Crystal; Theory; Remark; Bond dissociation energy at 0 K [eV]
gas-phase dissociation Sn(OMe)3 → Sn(OMe)2 + OCH3; r2SCAN-D4//ωB97X-D3(BJ); not checked against measurements; 1.23
GeF(NH2)(g) dissociating to GeF(g) and NH2(g); ωB97M-V//ωB97X-D3(BJ); not checked against measurements; 3.86
gas-phase dissociation PMe2(iPr) → PMe2 + iPr; B2GP-PLYP-D3(BJ)//ωB97X-D3(BJ); not checked against measurements; 2.83
gas-phase dissociation AlBr3(PMe3) → AlBr3 + PMe3; B2GP-PLYP-D3(BJ)//ωB97X-D3(BJ); not checked against measurements; 1.69